First-principles data

compound & symmetry & functional & remark & effective mass of electrons [m0] \\
\hline
TlTaF$_{6}$ & Fm$\bar{3}$m & r²SCAN & doubtful: two programs disagree under PBEsol & 3.60 \\
PbHgZn$_{2}$S$_{4}$ & R3m & TASK & - & 0.91 \\